Within r²SCAN, Pd₂Zr in I4/mmm is found to have a formation enthalpy of -0.79 eV atom⁻¹. FeCu₃S₄ in I-42m was studied in r²SCAN, where its formation enthalpy equals -0.41 eV atom⁻¹.